When Ba2AuNiSb2 in P-6m2 is calculated with DFT-HSE06, the formation energy is -0.9 eV per atom.